DFT results

rev-vdW-DF2 gives the transition state for diffusion of H into the ferromagnetic Co(0001) surface (the most weakly bound atom of an adsorbed layer of 14.7 H atoms/nm² (7 per cell), with the others left on the surface, between its most stable site up to 2.15 Å deep and that 2.15 to 4.3 Å deep) a height of H relative to the top atomic plane of the clean surface of -1.19 Å, a shortest d(H–Co) of 1.55 Å, a distance from H to its nearest H neighbor in the adlayer of 2.63 Å, a Bader charge of the hydrogen atom of -0.23 e and a net change in the slab magnetic moment of -2.5 μB.